DFT results

[DFT-PBEsol] Heusler ScCu₂Al: calculated electronic band gap = 0.00 eV
[DFT (LDA)] TiNi₂Te₃ in P2₁/m, neutral antisite Ti on the Te sublattice (TiTe) (next to 2 Ni and 2 Ti), supercell size: 24 atoms: near-Fermi-level density of states (DOS, window half-width ≈ 0.4 eV) = 0.819 states/eV per atom